DFT results

triclinic CuAgBiO4 in No. 2 / LDA / calculated bandgap energy: 0.00 eV
tetragonal ordered In0.5Ga0.5N in No. 115, neutral N vacancy defect (VN) (next to 4 Ga), 32-site supercell / r²SCAN / mean outward displacement of first-shell atoms from the defect site: 0.015 Å / maximum host-atom displacement: 0.026 Å
hexagonal V3InC2 in No. 194, neutral In vacancy defect (Va_In), vs. pure elements, 48 atoms/cell / optPBE-vdW (remark: doubtful: it includes the strain energy of another functional's geometry) / energy of formation: 0.92 eV
triclinic Rh4MnNiSe12 in No. 2 / MACE-MPA-0 (machine-learned potential) / heat of formation: -0.39 eV per atom
tetragonal Mg4AgGa5 (110) in No. 123, 8.5 Å thin film / PET-OMat-S (machine-learned potential) / surface energy γ: 0.62 J/m²
orthorhombic silver sulphide (Ag2S) in No. 19, (001) slab, 10.6 Å thin film / r²SCAN / calculated smallest direct gap: 0.506 eV [experimental value: bulk Ag2S (α, acanthite, P21/c): band gap 0.9 eV (300 K, direct)]
Fe2CoNi in Cm, neutral Ni vacancy, 36-atom cell / r²SCAN+rVV10 (remark: doubtful: the cells may differ in a second way, such as a distortion that only some of them made, so their differences needn't come from the stated change) / density of electronic states g(E) within roughly 0.4 eV on either side of the Fermi level: 0.781 states/eV per atom / spin polarisation in the vicinity of the Fermi level: -63.68 % / total magnetization of the cell: 72.82 μ_B
Y6P2Sb3As in Cm / GGA-PBEsol / V/N: 25.4 Å³ per atom